First-principles data

rhombohedral ordered LiCd0.5Zn0.5P in R3m by r²SCAN => hull distance 17 meV/atom, cohesive energy 2.68 eV atom⁻¹, D_calc 4.09 g/cm3
Y2CoGe3 in Cm by r²SCAN => calculated VBM–CBM gap 0.00 eV
cubic CaCu4In in F-43m by r²SCAN => real part of the relative permittivity at 633 nm -8.8, dielectric loss factor ε″ at 633 nm wavelength 32
tetragonal AgPdIrF6 in P4_2nm by r²SCAN => hull distance 58 meV/atom, cohesive energy 3.54 eV atom⁻¹, D_calc 6.65 g/cm3, formation energy E_f calculated with spin–orbit coupling (SOC) -1.404 eV atom⁻¹
monoclinic MnHfTe4 in P2/m by r2SCAN+rVV10 => d ln M/d ln V 0.41, incompressibility K 26.5 GPa
orthorhombic Bi2NiSbO8 in Cmmm by r2SCAN+U => elastic stiffness constant C44 85.2 GPa, elastic stiffness constant C55 54.7 GPa, elastic stiffness constant C66 32.4 GPa
orthorhombic BaSr2ZrO5 in Immm by r²SCAN => avg. Bader vol. (Ba) 25.7 Å3, avg. Bader vol. (Sr) 17.3 Å3, avg. Bader vol. (Zr) 9.7 Å3, avg. Bader vol. (O) 15.8 Å3
orthorhombic Ca4AlSn3 in Pmm2 by r²SCAN => real part of the relative permittivity at 633 nm 9.1, dielectric loss factor ε″ at 633 nm wavelength 13